DFT results

Formula; Space group; Case; Functional; Remark; Result
Al₅Ga; C2/m; -; BLYP; doubtful: it includes the strain energy of another functional's geometry; enthalpy of formation 0.06 eV per atom
NiCoSi₄; P4/mmm; V_Co⁰, 24-atom supercell at -2% equibiaxial strain parallel to (001), pure elements as reservoirs; MACE-MPA-0 (machine-learned potential); -; E_f 2.80 eV
PdPtSi(010) slab; C2/m; 5.9 Å thick layer; DFT (PBEsol); -; workfunction 4.91 eV
PdBeF₆; R3̄; Pt_Pd, 1 of 4 replaced; LAK; -; "theoretical maximum gap around the Fermi energy 1.540 eV; theoretical HOMO-LUMO energy gap ΔE_HL 1.540 eV"
rhombohedral Sb₂Se₃; R3̄m; ultrathin sheet, 1 ML; optB88-vdW; doubtful: it includes the strain energy of another functional's geometry; cleavage energy E_cl 0.36 J/m^2
zinc-blende InN; -; Ge_In, 1 of 16 replaced; DFT (PBE); doubtful; substitution energy E_sub -0.43 eV
BaSi₂(112̄0) slab; P6/mmm; 4.1 Å thick layer; DFT (PBEsol); -; surface energy σ 0.67 J/m^2
BiSbSeTe₂; Pm; ultrathin sheet, 2-layer-thick film; HSE06@PBE; doubtful; ionization energy 4.87 eV
Cs2GeCS; P-6m2; -; DFT (PBEsol); -; V/N 26.3 Å³ per atom
NaSbO2; C2/c; (001) surface, 10.9 Å film; MACE-MPA-0 (machine-learned potential); -; surface energy σ 0.39 J/m^2
VZrHfSe₆; -; ultrathin sheet; DFT-LDA; -; "density of states within about 0.4 eV of the Fermi energy 0.452 states/eV per atom; spin polarization near E_F 70.52 %; maximum spin magnetic moment on a single atom 1.191 Bohr magnetons"
Rb2CdCl4; I4/mmm; (100) surface, 10.4 Å film; DFT (PBE); -; ionization energy 6.30 eV